First-principles data

Within r2SCAN+rVV10, Hf<sub>0.5</sub>Zr<sub>0.5</sub>O<sub>2</sub>:Ca (Pca2₁, 3.12% cation-site substitution, 1.56% of O sites vacant for charge balance) ((001) film with ε<sub>xx</sub> = ε<sub>yy</sub> = -2% in the film plane, one Zr<sub>16</sub>Hf<sub>15</sub>CaO<sub>63</sub> SQS supercell, homogeneous reversal, former spacer layers carrying the polarization afterwards and former polar layers acting as spacers) (remark: not checked against measurements) is found to have a switching barrier of 59.7 meV per formula unit, an energy of the reversed state relative to the start, with the dopants left in place of 23.6 meV per formula unit and a spontaneous polarization (half the charge switched along c) of 55.3 μC/cm².
Within HSE06 on r2SCAN+rVV10 geometries, polar orthorhombic (Pca21) Hf0.5Zr0.5O2 with Mg on 3.12% of the cation sites and compensating vacancies on 1.56% of the O sites ((001) film at -3% biaxial strain, one quasi-random Zr16Hf15MgO63 cell, uniform polarization reversal with oxygen crossing the cation planes, through Pbcm) (remark: not checked against measurements) is found to have a switching barrier of 120.5 meV per formula unit.
Within r2SCAN+rVV10, polar orthorhombic (Pca21) ZrO2 with Al on 6.25% of the cation sites, compensating vacancies on 1.56% of the O sites and uncompensated vacancies on 3.12% of the O sites (stress-free, one quasi-random Zr30Al2O61 cell, uniform polarization reversal through the tetragonal structure) (remark: not checked against measurements) is found to have a switching barrier of 73.6 meV per formula unit, an energy of the reversed state relative to the start, with the dopants left in place of 72.3 meV per formula unit and a spontaneous polarization (half the charge switched along c) of 48.8 μC/cm².
Within r2SCAN+rVV10, wurtzite AlN with In on 33.3% of the cation sites ((0001) film at +3% biaxial strain, one quasi-random Al32In16N48 cell, uniform polarization reversal through the layered hexagonal structure) (remark: not checked against measurements) is found to have a switching barrier of 333.5 meV per formula unit, an energy of the reversed state relative to the start, with the dopants left in place of -0.1 meV per formula unit and a spontaneous polarization (half the charge switched along c) of 112.5 μC/cm².